Calculated properties

A-type La$_{2}$O$_{3}$, Hf–vacancy complex (HfLa–VLa), charge -3, spin 1/2, about C1 symmetry, nucleus: La with 7 O at 2.33 to 2.75 Å, 6.8 Å from the atom with the most spin | HSE06 (remark: not fully relaxed; probably depends on the cell's size) | local spin population from Voronoi analysis 0.004 electrons | d-projected spin magnetization within the atom's PAW sphere 0.002 electrons | f-projected spin magnetization within the atom's PAW sphere 0.001 electrons
zircon-type ZrSiO$_{4}$, La–Y complex (LaZr–YZr), charge 0, spin 1, about C1 symmetry, nucleus: Y with 8 O at 2.20 to 2.62 Å, part of the defect, 6.04 Å from the atom with the most spin | r2SCAN on HSE06 geometries (remark: the defect's images may have set the spin's place) | local spin population from Voronoi analysis -0.002 electrons